First-principles data

1. TaSi2 (P6222), Os migration by the vacancy mechanism, on Ta's site, paired with a vacancy of Ta, rich limits set by the pure elements or spontaneous vacancies, ignoring other compounds: RPBE on r²SCAN geometries (remark: the same calculation in r2SCAN missed its lab check; an upper bound; diffusion in real samples may be far faster) Ta-rich activation energy for diffusion via equilibrium vacancies 8.22 eV, Si-rich activation energy for diffusion via equilibrium vacancies 6.89 eV
2. Al₃Sc (Pm-3m, cubic), vacancy-mediated Bi diffusion, on Al's site, paired with a vacancy of Al, rich limits set by the pure elements or spontaneous vacancies, ignoring other compounds: RPBE on r²SCAN geometries (remark: the same calculation in r2SCAN missed its lab check; diffusion in real samples may be far faster) Al-rich activation energy for diffusion via equilibrium vacancies 1.89 eV, Sc-rich activation energy for diffusion via equilibrium vacancies 1.31 eV
3. RuSi (Pm-3m, cubic), vacancy-mediated Fe diffusion, on Si's site, paired with a vacancy of Si, rich limits set by the pure elements or spontaneous vacancies, ignoring other compounds: optB86b-vdW on r²SCAN geometries (remark: the same calculation in r2SCAN missed its lab check; diffusion in real samples may be far faster) Ru-rich activation energy for diffusion via equilibrium vacancies 2.92 eV, Si-rich activation energy for diffusion via equilibrium vacancies 3.52 eV
4. NbSi₂ (P6₂22, hexagonal), vacancy-mediated Co diffusion, on Nb's site, paired with a vacancy of Nb, rich limits set by the pure elements or spontaneous vacancies, ignoring other compounds: PBEsol on r²SCAN geometries (remark: the same calculation in r2SCAN missed its lab check; an upper bound; diffusion in real samples may be far faster) Nb-rich activation energy for diffusion via equilibrium vacancies 8.30 eV, Si-rich activation energy for diffusion via equilibrium vacancies 6.32 eV